PET-OMat-S (machine-learned potential) gives Mn2AuAl in No. 123 a stiffness matrix element C11 of 90.18 GPa, a stiffness matrix element C12 of 138.2 GPa, a stiffness matrix element C13 of 89.34 GPa, a stiffness matrix element C33 of 164.9 GPa, a stiffness matrix element C44 of 66.14 GPa and a highest Γ-point phonon frequency of the simulation cell of 271.5 1/cm.
GGA-PBEsol gives cubic lead hafnate in No. 221 (at 5 GPa) (remark: doubtful) a stiffness matrix element C11 of 390.1 GPa.
PET-OMat-S (machine-learned potential) predicts that cubic hafnium dihydride (remark: doubtful: the cell is unstable against strain in DFT) has a stiffness matrix element C11 of 77.62 GPa, a stiffness matrix element C12 of 158.2 GPa and a stiffness matrix element C44 of -18.06 GPa.
PET-OMAD-S (machine-learned potential) gives Al5AsSb4 in No. 123 a stiffness matrix element C11 of 72.44 GPa, a stiffness matrix element C12 of 75.50 GPa, a stiffness matrix element C13 of 52.55 GPa, a stiffness matrix element C33 of 78.69 GPa and a stiffness matrix element C44 of -7.06 GPa.
SevenNet-l3i5 (machine-learned potential) gives copper(I) selenide in No. 225 (on the lattice of Cu2S) a stiffness matrix element C11 of 132.4 GPa, a stiffness matrix element C12 of 150.1 GPa and a stiffness matrix element C44 of 7.30 GPa.
PET-OMat-S (machine-learned potential) predicts that CsCl-type TaRu (remark: doubtful: the cell is unstable against strain in DFT) has a stiffness matrix element C11 of 215.4 GPa, a stiffness matrix element C12 of 263.7 GPa and a stiffness matrix element C44 of 58.75 GPa.
PET-OMat-S (machine-learned potential) gives GePbCSn in P3m1 a stiffness matrix element C11 of 85.31 GPa, a stiffness matrix element C12 of 37.72 GPa, a stiffness matrix element C13 of 40.84 GPa, a stiffness matrix element C33 of 79.70 GPa and a stiffness matrix element C44 of -7.13 GPa.
MACE-MPA-0 (machine-learned potential) gives Pd3Cu3Sn2 in R-3m a stiffness matrix element C11 of 193.8 GPa, a stiffness matrix element C12 of 105.3 GPa, a stiffness matrix element C13 of 77.00 GPa, a stiffness matrix element C33 of 207.8 GPa and a stiffness matrix element C44 of 19.44 GPa.
MACE-MPA-0 (machine-learned potential) predicts that ZnFeO2 in No. 123 has a stiffness matrix element C11 of 273.9 GPa, a stiffness matrix element C12 of 192.2 GPa, a stiffness matrix element C13 of 23.04 GPa, a stiffness matrix element C33 of 197.0 GPa and a stiffness matrix element C44 of -21.16 GPa.
PET-OMat-S (machine-learned potential) gives Ag6NBr3 in No. 225 a stiffness matrix element C11 of 57.25 GPa, a stiffness matrix element C12 of 29.22 GPa and a stiffness matrix element C44 of -1.35 GPa.
MACE-MPA-0 (machine-learned potential) gives Sb2AlP3 in No. 187 a stiffness matrix element C11 of 44.01 GPa, a stiffness matrix element C12 of 65.39 GPa, a stiffness matrix element C13 of 32.14 GPa, a stiffness matrix element C33 of 69.69 GPa and a stiffness matrix element C44 of 11.48 GPa.
r²SCAN gives CuAl in No. 221 (remark: doubtful: the cell is unstable against strain in DFT) a stiffness matrix element C11 of 126.2 GPa, a stiffness matrix element C12 of 137.0 GPa and a stiffness matrix element C44 of 62.57 GPa.
SevenNet-0 (machine-learned potential) gives AgCu2Ni in No. 216 a stiffness matrix element C11 of 119.9 GPa, a stiffness matrix element C12 of 138.9 GPa and a stiffness matrix element C44 of 50.82 GPa.
PET-MAD-S 1.6 (machine-learned potential) gives Na2NI in No. 187 a stiffness matrix element C11 of 5.34 GPa, a stiffness matrix element C12 of 32.28 GPa, a stiffness matrix element C13 of 5.19 GPa, a stiffness matrix element C33 of 32.73 GPa and a stiffness matrix element C44 of 5.05 GPa.
PET-OMat-S (machine-learned potential) gives FeCoNi6 in R-3m a stiffness matrix element C11 of 313.6 GPa, a stiffness matrix element C12 of 148.8 GPa, a stiffness matrix element C13 of 86.46 GPa, a stiffness matrix element C33 of 376.3 GPa and a stiffness matrix element C44 of 20.26 GPa.
DFT-LDA predicts that NaBrF in No. 139 (remark: doubtful: the cell is unstable against strain in DFT) has a stiffness matrix element C11 of 77.48 GPa, a stiffness matrix element C12 of 3.52 GPa, a stiffness matrix element C13 of 14.87 GPa, a stiffness matrix element C33 of 108.1 GPa and a stiffness matrix element C44 of -12.44 GPa.
CHGNet 0.3.0 (machine-learned potential) gives LiIn in No. 221 a stiffness matrix element C11 of 14.75 GPa, a stiffness matrix element C12 of 31.31 GPa and a stiffness matrix element C44 of 7.05 GPa.
MACE-MPA-0 (machine-learned potential) predicts that ScFe4AlN2 in No. 187 (remark: not the ground state) has a stiffness matrix element C11 of 51.80 GPa, a stiffness matrix element C12 of 243.5 GPa, a stiffness matrix element C13 of 112.8 GPa, a stiffness matrix element C33 of 279.0 GPa and a stiffness matrix element C44 of 33.75 GPa.
PET-MAD-S 1.6 (machine-learned potential) gives Na8Al3InPb4 in No. 187 a stiffness matrix element C11 of 33.10 GPa, a stiffness matrix element C12 of 35.47 GPa, a stiffness matrix element C13 of 8.15 GPa, a stiffness matrix element C33 of 33.47 GPa and a stiffness matrix element C44 of 9.80 GPa.
r²SCAN gives rocksalt tin selenide in No. 225 a stiffness matrix element C11 of 137.6 GPa and a stiffness matrix element C12 of 12.11 GPa.
SevenNet-0 (machine-learned potential) predicts that InGaS3 in No. 161 has a stiffness matrix element C11 of 64.56 GPa, a stiffness matrix element C12 of 74.49 GPa, a stiffness matrix element C13 of 0.02 GPa, a stiffness matrix element C33 of 22.28 GPa and a stiffness matrix element C44 of 0.07 GPa.
PET-OMAD-S (machine-learned potential) gives Sn3Zn2CdS3Se3 in No. 157 a stiffness matrix element C11 of 53.50 GPa, a stiffness matrix element C12 of 26.25 GPa, a stiffness matrix element C13 of 25.76 GPa, a stiffness matrix element C33 of 61.84 GPa and a stiffness matrix element C44 of -20.01 GPa.
SevenNet-0 (machine-learned potential) predicts that Ba2CuSe3 in P-6 has a stiffness matrix element C11 of 31.13 GPa, a stiffness matrix element C12 of 39.33 GPa, a stiffness matrix element C13 of 15.81 GPa, a stiffness matrix element C33 of 54.04 GPa and a stiffness matrix element C44 of 6.92 GPa.
PET-OMat-S (machine-learned potential) predicts that MgFeO2 in No. 123 has a stiffness matrix element C11 of 287.4 GPa, a stiffness matrix element C12 of 180.0 GPa, a stiffness matrix element C13 of -2.59 GPa, a stiffness matrix element C33 of 206.8 GPa and a stiffness matrix element C44 of -15.35 GPa.
MACE-MPA-0 (machine-learned potential) predicts that HfV in R-3m has a stiffness matrix element C11 of 116.8 GPa, a stiffness matrix element C12 of 94.07 GPa, a stiffness matrix element C13 of 74.78 GPa, a stiffness matrix element C33 of 151.8 GPa and a stiffness matrix element C44 of -6.94 GPa.
MACE-MPA-0 (machine-learned potential) gives TiVO4 in No. 119 a stiffness matrix element C11 of 193.1 GPa, a stiffness matrix element C12 of 224.2 GPa, a stiffness matrix element C13 of 133.6 GPa, a stiffness matrix element C33 of 183.7 GPa and a stiffness matrix element C44 of 9.75 GPa.
GGA-PBE predicts that MgPbZn2Te4 in P-4m2 (remark: doubtful: the cell is unstable against strain in DFT) has a stiffness matrix element C11 of 52.00 GPa, a stiffness matrix element C12 of 17.85 GPa, a stiffness matrix element C13 of 30.09 GPa, a stiffness matrix element C33 of 53.83 GPa and a stiffness matrix element C44 of -75.13 GPa.
PET-OMat-S (machine-learned potential) gives Ca3Mn2O8 in No. 166 a stiffness matrix element C11 of 110.2 GPa, a stiffness matrix element C12 of 65.88 GPa, a stiffness matrix element C13 of 74.63 GPa, a stiffness matrix element C33 of 206.1 GPa and a stiffness matrix element C44 of -17.72 GPa.
MACE-MPA-0 (machine-learned potential) predicts that BaCaCu2Se4 in No. 123 has a stiffness matrix element C11 of 93.36 GPa, a stiffness matrix element C12 of 42.08 GPa, a stiffness matrix element C13 of 16.07 GPa, a stiffness matrix element C33 of 67.05 GPa and a stiffness matrix element C44 of 10.74 GPa.
PET-OMat-S (machine-learned potential) gives YGaP2 in No. 156 (remark: doubtful: the cell is unstable against strain in DFT) a stiffness matrix element C11 of 71.11 GPa, a stiffness matrix element C12 of 34.39 GPa, a stiffness matrix element C13 of 46.65 GPa, a stiffness matrix element C33 of 102.2 GPa and a stiffness matrix element C44 of -30.24 GPa.
GGA-PBEsol gives GaSn2 in No. 225 a stiffness matrix element C11 of 56.90 GPa, a stiffness matrix element C12 of 46.27 GPa and a stiffness matrix element C44 of -5.71 GPa.
SevenNet-l3i5 (machine-learned potential) gives AuCu2Pt in No. 216 a stiffness matrix element C11 of 121.4 GPa, a stiffness matrix element C12 of 159.8 GPa and a stiffness matrix element C44 of 37.02 GPa.